DFT results

| Compound | Case | Method | QTAIM (Bader) charge of the reacting As atom at the transition state [e] | QTAIM (Bader) charge of the reacting Ga atom at the transition state [e] | QTAIM (Bader) charge of the reacting H atom at the transition state [e] | QTAIM (Bader) charge of the reacting C atom at the transition state [e] |
|---|---|---|---|---|---|---|
| otherwise bare GaAs (110) face strained −3.0% parallel to the surface | reaction CH3* + H* → CH4(g) (recombinative desorption) at two bonded surface atoms (Ga-CH3 and As-H), 1.27 nm² slab cell | r2SCAN+rVV10 | -0.56 | 0.87 | 0.00 | -0.40 |